Simulation summary

rhombohedral Bi₃Te₄ [No. 166]
functional: r²SCAN+rVV10
net magnetic moment μ: 0.00 Bohr magnetons per atom

SrZn2MoN4 [I-42m]
functional: r2SCAN
cell volume per atom: 13.4 Å3/atom

rhombohedral AsTeCl [No. 160]
functional: r²SCAN+rVV10
bulk modulus: 31 GPa

rhombohedral LaCu₃AlTc₃O₁₂ [No. 148]
functional: r²SCAN+U
modulus of elasticity in shear: 108 GPa
elastic modulus (E): 279 GPa

Ta2Mo2C3 [I4/mmm]
functional: r2SCAN
bulk modulus: 302 GPa

stannite Cu₂CoGeS₄
functional: PBEsol+DMFT at 600 K, paramagnetic
largest instantaneous local magnetic moment along one axis from DMFT: 2.85 μB
largest PM-state long-lived site magnetic moment along one axis calculated with DMFT: 2.80 μB
PM-phase electronic gap within DMFT: 1.2 eV

Rh2O3(II)-type Fe2O3 [Pbcn]
functional: r²SCAN+U+rVV10
site magnetic moment (max.): 3.90 μB
magnetisation μ0M: 0.00 T
energy change from FM to the most stable non-FM ordering: -220 meV per magnetic atom
experimental value: Fe2O3 (maghemite): saturation magnetisation 0.535 T; Fe2O3 (α, corundum, R-3c): ordered moment 5 μB (for Fe, approximate, neutron diffraction)

hexagonal In₂B [No. 191]
functional: r2SCAN
calculated density: 6.90 g cm⁻³
ΔE vs. competing phases: 236 meV per atom
cohesive energy Ec: 3.43 eV per atom
density of states at the Fermi level: 0.39 per eV per atom

triclinic Zn₅Fe₅GaGeS₁₆ [No. 1]
functional: r2SCAN
net magnetic moment μ: 0.89 Bohr magnetons per atom

tetragonal Cd₂BeO₃ [No. 113]
functional: r2SCAN
calculated density: 7.00 g cm⁻³
ΔE vs. competing phases: 44 meV per atom
cohesive energy Ec: 4.20 eV per atom
density of states at the Fermi level: 0.02 per eV per atom

tetragonal NdYSc₂O₆ [No. 137]
functional: r2SCAN
remark: 4f moments left out
net magnetic moment μ: 0.00 Bohr magnetons per atom

LiFeP2O7 [P-1]
functional: r²SCAN+U
ΔEf: -2.17 eV per atom